Task: estimate the DFT (r2SCAN) result for Zr₃P(211) (I4̄).
Answer: surface energy 1.9 J/m²

Q: What does r²SCAN+rVV10 give for I41/amd LuPO4(100) on R-3m CuInO2(01-12)?
A: The work of separation is 1.29 J/m², the shortest distance across is 2.29 Å and the interface dipole is 0.551 eV.